DFT results

* Si vacancy near the SiO$_{2}$/4H-SiC(11$\bar{2}$0) interface, 4-fold C-coordinated site in 4H-SiC, 3.8 Å away from interface 1: HSE06 (remark: one site in one model; the defect moves or rebonds away from this site; this method missed its lab check) Fermi contact term of the C$\bar{1}$3 hyperfine interaction on the highest-spin-density atom, charge state +1 117.3 MHz